Calculations on SnMoSe4 (space group P3m1) (at 4 GPa) with rev-vdW-DF2 (remark: doubtful) yield an electronic density of states near the Fermi level (within about 0.2 eV) of 0.258 states/eV per atom.